Compound & Symmetry & System & Theory & Remark & Result \\
\hline
antimony sulfide & R-3m & - & vdW-DF-cx & - & frequency of the lowest Γ-point optical mode (negative values denote imaginary frequencies) 62.24 cm^-1 \\
AuAgRbCsCl6 & F-43m & - & MACE-MPA-0 (machine-learned potential) & - & frequency of the lowest Γ-point optical mode (negative values denote imaginary frequencies) -133.7 cm^-1 \\
marcasite-type ruthenium diantimonide & - & +1.2% biaxial strain in the (001) plane & vdW-DF-C09 & - & frequency of the lowest Γ-point optical mode (negative values denote imaginary frequencies) 87.68 cm^-1 \\
tantalum tungsten niobium carbide Ta4WNbC6 & P3m1 & - & PET-OMAD-S (machine-learned potential) & - & frequency of the lowest Γ-point optical mode (negative values denote imaginary frequencies) 31.25 cm^-1 \\
Ga2InP2As & P3m1 & at 4 GPa & GFN1-xTB (tight binding) & - & frequency of the lowest Γ-point optical mode (negative values denote imaginary frequencies) 29.19 cm^-1 \\
hcp elemental silver & P6_3/mmc & - & PBE & - & frequency of the lowest Γ-point optical mode (negative values denote imaginary frequencies) 61.75 cm^-1 \\
Cd2AsI & R3m & - & optB88-vdW & - & frequency of the lowest Γ-point optical mode (negative values denote imaginary frequencies) 33.51 cm^-1 \\
lead copper oxide Pb2CuO3 & Immm & - & MACE-MPA-0 (machine-learned potential) & - & frequency of the lowest Γ-point optical mode (negative values denote imaginary frequencies) -125.5 cm^-1 \\
beta-cuprous chloride & - & - & GFN1-xTB (tight binding) & - & frequency of the lowest Γ-point optical mode (negative values denote imaginary frequencies) 50.81 cm^-1 \\
half-Heusler CoNbSb & - & - & PBEsol & - & frequency of the lowest Γ-point optical mode (negative values denote imaginary frequencies) 198.9 cm^-1 \\
rock-salt lead(II) telluride & - & -1.2% uniaxial strain along [001] & CHGNet 0.3.0 (machine-learned potential) & - & frequency of the lowest Γ-point optical mode (negative values denote imaginary frequencies) 21.27 cm^-1 \\
spinel cadmium thioaluminate & - & - & PBEsol & - & frequency of the lowest Γ-point optical mode (negative values denote imaginary frequencies) 96.40 cm^-1; average high-frequency dielectric constant 6.490; zero-frequency electronic refractive index (directional average) 2.547; birefringence n∥ − n⊥ relative to the optic axis 0.000 \\
lithium ruthenium nitride LiRuN & P6_3mc & +2.4% biaxial strain in the (0001) plane & PBEsol & - & frequency of the lowest Γ-point optical mode (negative values denote imaginary frequencies) 54.67 cm^-1 \\
HgZn3S4 & Pm & - & PBEsol & - & frequency of the lowest Γ-point optical mode (negative values denote imaginary frequencies) 32.04 cm^-1 \\
cadmium mercury sulfide Cd2HgS3 & Imm2 & -2.25% biaxial strain in the (001) plane & PBEsol & - & frequency of the lowest Γ-point optical mode (negative values denote imaginary frequencies) 29.24 cm^-1 \\
Bi4S3Te3 & - & atomically thin sheet & PBE & - & frequency of the lowest Γ-point optical mode (negative values denote imaginary frequencies) 30.07 cm^-1 \\
tin germanide SnGe9 & Cm & - & PET-OMAD-S (machine-learned potential) & - & frequency of the lowest Γ-point optical mode (negative values denote imaginary frequencies) 49.79 cm^-1 \\
Zn2SSe & R3m & - & PBEsol & - & frequency of the lowest Γ-point optical mode (negative values denote imaginary frequencies) 43.81 cm^-1; average high-frequency dielectric constant 6.679; zero-frequency electronic refractive index (directional average) 2.584; birefringence n∥ − n⊥ relative to the optic axis 0.008 \\
HfZrS2Se2 & P-3m1 & +3% uniaxial strain along [1-100] & r²SCAN+rVV10 & - & frequency of the lowest Γ-point optical mode (negative values denote imaginary frequencies) 24.75 cm^-1 \\
cesium potassium chloride CsK3Cl4 & Pm-3m & -1.6% biaxial strain in the (001) plane & PBE & - & frequency of the lowest Γ-point optical mode (negative values denote imaginary frequencies) 28.63 cm^-1 \\
layered hexagonal aluminum nitride & P6_3/mmc & - & PBE & doubtful & frequency of the lowest Γ-point optical mode (negative values denote imaginary frequencies) 229.9 cm^-1 \\
silver orthophosphate & P-43n & - & MACE-MPA-0 (machine-learned potential) & - & frequency of the lowest Γ-point optical mode (negative values denote imaginary frequencies) -37.15 cm^-1 \\
V2GeO & Cmmm & - & PBEsol & - & frequency of the lowest Γ-point optical mode (negative values denote imaginary frequencies) -176.3 cm^-1 \\
Ca3ZnO4 & P-6m2 & - & LDA & - & frequency of the lowest Γ-point optical mode (negative values denote imaginary frequencies) 117.2 cm^-1 \\
sodium lutetium sulfide & R-3m & +2.4% shear strain between [1-100] and [11-20] & r2SCAN & - & frequency of the lowest Γ-point optical mode (negative values denote imaginary frequencies) 118.9 cm^-1 \\
aluminum indium nitride AlInN2 & R-3m & +1.5% uniaxial strain along [0001] & LDA & - & frequency of the lowest Γ-point optical mode (negative values denote imaginary frequencies) 180.2 cm^-1; average high-frequency dielectric constant 7.213 \\
orthorhombic magnesium silicon nitride & - & +2% biaxial strain in the (010) plane & PBEsol & - & frequency of the lowest Γ-point optical mode (negative values denote imaginary frequencies) 204.4 cm^-1; average high-frequency dielectric constant 4.457 \\
thallium bismuth sulfide & R-3m & - & r2SCAN & - & frequency of the lowest Γ-point optical mode (negative values denote imaginary frequencies) 39.42 cm^-1 \\
Cu3TaTe4 & P-43m & - & PBEsol & - & frequency of the lowest Γ-point optical mode (negative values denote imaginary frequencies) 64.41 cm^-1 \\
2H-tungsten diselenide & - & - & rev-vdW-DF2 & - & frequency of the lowest Γ-point optical mode (negative values denote imaginary frequencies) 22.31 cm^-1 \\
ScTaO4 & Cmmm & - & SevenNet-0 (machine-learned potential) & - & frequency of the lowest Γ-point optical mode (negative values denote imaginary frequencies) 44.14 cm^-1 \\
MgIr2Al intermetallic & Fm-3m & - & r2SCAN & - & frequency of the lowest Γ-point optical mode (negative values denote imaginary frequencies) 156.4 cm^-1 \\